First-principles data

Formula; Space group; System; Theory; Remark; Result
C8H7ClO2Ru; P-1, #2; at 4 GPa; rVV10; doubtful: the cell isn't fully relaxed; mean electron mass 2.68 electron masses
GaAl3BP5; R3m, #160; +0.5% biaxial strain in the (10-10) plane; DFT-r2SCAN; -; mean electron mass 0.21 electron masses
AlB2-type chromium diboride; -; -1% uniaxial strain along [0001]; DFT-PBEsol; -; mean transverse strain 0.189 %
ZnHg2S3; Cc, #9; -; Stillinger-Weber (force field); -; bulk modulus 71 GPa